Computed values

At the DD-PBE0 on HSE06 geometries level, Al on Ga's site next to F on N's site in wurtzite GaN (P63mc) (charge +1, spin 1/2, about Cs symmetry, nucleus: Ga with 3 N at 1.89 to 1.91 Å, 3.4 Å from the atom with the most spin, mean of 2 alike) (remark: this charge is never the stable one; the isotropic part lacks core polarization) shows a Fermi contact term for ⁶⁹Ga of 113 MHz and an axial hyperfine coupling constant b of ⁶⁹Ga (with A∥ = a + 2b) of 14.4 MHz.
According to RPBE//rev-vdW-DF2, the surface reaction TaI5(a) → TaI4(a) + I(a) on the Si termination of TaSi2(10-12) in the presence of 11.8 preadsorbed Si atoms per nm² (slab area 1.53 × 10⁻¹⁴ cm² per cell) (remark: the saddle has no imaginary mode on a rigid slab; the clean surface was searched harder than the layer; the clean surface's value is doubtful; the top lies below the separated reactants or products) has a ΔΔE_TS (covered − clean, each vs. gas phase) of 0.63 eV.
At the r2SCAN+rVV10 level, ZB AlN containing 8.33% strontium and 8.33% zirconium (cation basis) (relaxed lattice parameters and positions (zero stress), one Al40Sr4Zr4N48 SQS, no configurational averaging) (remark: not checked against measurements) shows a total energy difference with respect to the wurtzite phase of 51.2 meV per formula unit.
According to LAK on r2SCAN geometries, a Zn atom (bonded to 5 O; to 6 O without the defect; 2.62 Å from the defect) at an O vacancy with one H 4.2 Å away (charge -1; as H on metal; the missing O was bonded to 1 In and 3 Zn; the metals nearest to the vacant site are Ga at 1.5 Å, In at 1.8 Å, Zn at 2.5 Å, Zn at 2.6 Å and Zn at 3.3 Å) in amorphous indium gallium zinc oxide with an atomic ratio of In:Ga:Zn = 1:1:4 (remark: such values missed their lab check; a learned potential made the glass; metals trap two of the electrons, and in HSE06 such forms are almost never as stable as charge +1) has a C_Q (e²qQ/h) of ⁶⁷Zn of 19.9 MHz.
At the LAK on r2SCAN geometries level, an In atom (bonded to 5 O; 3.42 Å from the defect) at an O vacancy (charge +2; the missing O was bonded to 3 Ga; nearest metals Ga at 2.2 Å, Ga at 2.3 Å, Ga at 2.3 Å, Ga at 3.4 Å and In at 3.4 Å) in amorphous oxide of In and Ga in the atomic ratio 1:5 (remark: such values missed their lab check, which had only other elements; a learned potential made the glass; the sign means little, as η is near 1) shows a ¹¹⁵In C_Q of 244 MHz.
At the HISS level, nitrogen vacancy near the interface of (0001)-oriented GaN with Al2O3 (d = 0.9 Å into GaN, interface 2: N-polar GaN(000-1)/Al2O3) (remark: one site in one model; shallow levels aren't counted; a lower state of another sort isn't counted) shows a thermodynamically stable charge state for E_F at the GaN valence band maximum of 3 e and an equilibrium charge state with E_F at the conduction band edge of GaN of 0.00 e.
According to DFT-r2SCAN, germanium diffusing by the vacancy mechanism in molybdenum phosphide (MoP) (P-6m2) (replacing phosphorus, with a phosphorus-site vacancy as its partner) has a Bader charge of Ge in the lowest-energy configuration of -0.35 e, a magnetic moment of the germanium atom in the minimum-energy configuration of 0 Bohr magnetons, a ground-state relaxation volume of -2.3 Å^3, a shortest Ge-Mo distance in the lowest-energy state of 2.52 Å and a shortest Ge-P distance in the lowest-energy state of 3.15 Å.
At the r2SCAN+rVV10 level, the ligand transfer F* + TiCl4 → Cl* + TiFCl3, which hands Cl to a top Sn atom (originally bonded to 6 F; already with 2 Cl in place of as many F) on (001) SnF4 (periodic surface cell, 1.65 nm² in area) (remark: not checked against measurements) shows an E_ads before reaction (negative = bound) of -0.43 eV, a ΔE_r from isolated reactants to desorbed products of 0.29 eV, a reaction energy to the adsorbed products, referenced to the separated reactants, excluding desorption of -0.13 eV and a desorption energy (E_des) of the gas-phase product of 0.42 eV.
According to RPBE on rescaled rev-vdW-DF2 geometries, outward diffusion of Cl at the Si-terminated C49-TiSi2(021) surface (axes a < c < b, 1.2 Cl atoms/nm², from its most stable site up to 2.37 Å deep to that on the surface) (remark: not checked against measurements; the real surface would probably be partly covered by its own adatoms; metastable, as a structure with a displaced host atom lies over 1 eV lower; the saddle leads to a state with a displaced host atom; not the effective barrier, as the route passes a lower minimum that would trap the atom) has a saddle-point energy relative to the initial site, ZPE not included of -0.01 eV.
According to rev-vdW-DF2//r2SCAN+rVV10, the etch step (*Si)(*SiH)2Si(OH) + H2O(g) + NH3(g) → (*SiH)2Si(OH)2 + *SiH + NH3(g) (H2O breaking the Si-Si back bond, with NH3 as the proton's relay) on Si(110) surface with each topmost Si atom bonded to one H atom (simulation box with 1.25 nm² in-plane area) (remark: r2SCAN+rVV10 missed its lab check on barriers; a higher saddle may lie on the way; the saddle covers only a later part of the step; the saddle covers only part of the step) has an energy barrier for the back reaction from the adsorbed product complex of 1.28 eV.
At the r2SCAN-D4//ωB97X-D3(BJ) level, gas-phase silyl group transfer between ZrCl4 and Si2Cl6 producing Zr(SiCl3)Cl3 and SiCl4 (remark: not checked against measurements) shows an enthalpy of activation at 298 K (singlet pathway, from separated reactants) of 182.4 kJ/mol.
According to rev-vdW-DF2, CH2C(O)CHC(CH2)O on Al/Ru-terminated RuAl(110) (remark: this method missed its lab check) has an energy of formation from CH4(g), H2O(g) and H2(g) of 4.33 eV.
At the DFT-r2SCAN level, cadmium sulfide (CdS) (F-43m) (under uniaxial tension along [100], all other stress components relaxed) (remark: past the first instability in r2SCAN) shows a Cauchy stress at 25% tensile strain of 12.7 GPa, a Cauchy stress at 27.5% tensile strain of 14.4 GPa, a Cauchy stress at 30% tensile strain of 16.0 GPa, a Cauchy stress at 32.5% tensile strain of 17.6 GPa, a Cauchy stress at 35% tensile strain of 19.1 GPa and a Cauchy stress at 37.5% tensile strain of 20.4 GPa.
According to HISS, B on Si's site with added H near the interface of pseudomorphic Si0.75Ge0.25 on Si(001) (3.4 angstroms inside the silicon from interface 1) (remark: one site in one model; not checked against measurements) has an E_pass (vs. H2 molecules, E_F at Si0.75Ge0.25 midgap, exothermic if negative) of 0.57 eV.
According to harmonic transition-state theory on r2SCAN+rVV10//rev-vdW-DF2, the reaction Hf(HCl)Cp(NH)Cl2* → HfCp(NH)Cl2* + HCl* on Hf/N-terminated HfN(100) (remark: the same calculation in rev-vdW-DF2 missed its lab check on barriers; an adsorbate's ring lies on the surface, and has nearly left its metal; the barrier may be far too high, as the path may not begin at the reactant's lowest pose; only an estimate, as no saddle converged; a reactant or product has no intact minimum) has a 200 °C forward rate constant, log10(k/s⁻¹) of 6.5, a 300 °C forward rate constant, log10(k/s⁻¹) of 7.5 and a 400 °C forward rate constant, log10(k/s⁻¹) of 8.3.
At the rev-vdW-DF2 with HSE06 band edges level, the Au_i defect in sphalerite zinc selenide (chemical potentials referenced to the elemental phases) (remark: a lower state may be missing; not checked against measurements) shows a formation energy (E_F = E_g/2) of 2.13 eV and an equilibrium charge state for a mid-gap Fermi level of 1 e.
According to DFT-r2SCAN, a N_O-Y_Zr pair in zircon-type ZrSiO4 (lowest-energy configuration for each charge state) (remark: the supercell may bias an open shell's anisotropy; not checked against measurements) has a minimum principal component of the elastic dipole tensor for q = 0 (positive = expansive) of 11.9 eV, a second-largest principal component of the elastic dipole tensor for charge state 0 (positive if the defect expands the lattice) of 15.3 eV and an elastic dipole tensor, max. principal value (q = 0, > 0 for expansion) of 17.9 eV.
According to DFT-HSE06, Se-substitutional As in freestanding ML 1T-HfSe2 has a thermodynamically stable charge state with the Fermi level at mid-gap of -1 e, an upper limit of the stable charge-state range of 1 e and a most negative thermodynamically stable charge of -1 e.
According to r2SCAN on r2SCAN+rVV10 geometries, wurtzite AlN with Lu replacing Al at the 180° domain wall on (10-10) (zigzag inversion domain boundary (IDB*), charge state q = 0, one defect per 185 Å² of wall, planar wall motion) (remark: not checked against measurements) has an E_b (wall step through the defect, easier direction) of 5.980 eV, an activation energy for the domain wall to step through the defect (harder direction) of 6.098 eV, an overall energy barrier for the domain wall to pass the defect, easier direction of 6.059 eV, an E_a for domain-wall motion past the defect (overall, hard direction) of 6.098 eV and a barrier to domain-wall motion in the defect-free reference, same wall area of 6.017 eV.
According to r2SCAN ΔSCF on r2SCAN+rVV10 geometries, a Si atom (bonded to 4 O, and to O of the surface) of intact adsorbed Si(OEt)4 on clean (-111)-oriented monoclinic ZrO2 surface (at a coverage of 0.75/nm²) (remark: not checked against measurements) has a core-level Si 2p3/2 binding-energy shift (relative to Si bonded to 4 O in gaseous Si(OEt)4) of 0.53 eV, an initial-state part of the Si 2p3/2 shift (relative to Si bonded to 4 O in gaseous Si(OEt)4) of 1.94 eV and a final-state (screening) part of the Si 2p3/2 shift (relative to Si bonded to 4 O in gaseous Si(OEt)4) of -1.41 eV.
According to optB86b-vdW on r2SCAN geometries, sodium diffusing by the vacancy mechanism in tantalum nitride (TaN) (P-62m) (replacing tantalum, with a tantalum-site vacancy as its partner) (remark: the same calculation in r2SCAN missed its lab check; may not be converged with the cell's size) has a diffusion activation energy at constant vacancy concentration of 4.48 eV.
According to DFT-r2SCAN, an In atom (with a share of the trapped electrons; neighbours O at 2.12, 2.22 and 2.26 Å; nearest metal Zn at 3.05 Å; 1.47 Å from the defect) at an O vacancy with one H 2.8 Å away (charge -1; as H on metal; the missing O was bonded to 2 In, 1 Ga and 1 Zn; the metals nearest to the vacant site are In at 1.5 Å, In at 2.1 Å, Zn at 2.2 Å, Ga at 2.2 Å and Ga at 3.4 Å) in amorphous indium gallium zinc oxide with an atomic ratio of In:Ga:Zn = 3:1:2 (remark: a learned potential made the glass; metals trap two of the electrons, and in HSE06 such forms are almost never as stable as charge +1) has an excess s-electron population in the atomic sphere over that of the same atom in the absence of the defect of 0.18.
According to DFT-HSE06, F on O's site in amorphous In-Zn oxide (In:Zn = 5:1) (mean over sites) (remark: a learned potential made the glass; not checked against measurements; a lower hop is often missed; one hop doesn't show how mobile it is; the sites that gave a value needn't be typical) has a lowest F hopping barrier, q = +1 of 1.54 eV.
According to PBEsol ΔSCF on r2SCAN+rVV10 geometries, a C atom (bonded to 3 H and Al; one of 3 alike) of intact adsorbed AlMe3 on hydroxylated anatase TiO2(001), with 4.7 terminal OH per nm² (coverage 0.78 per nm²) (remark: not checked against measurements; the real surface's full reconstruction is left out; at best metastable, as a reacted form is lower) has a C 1s core-level shift with respect to C bound to 3 H and Al in gaseous TMA of -1.40 eV.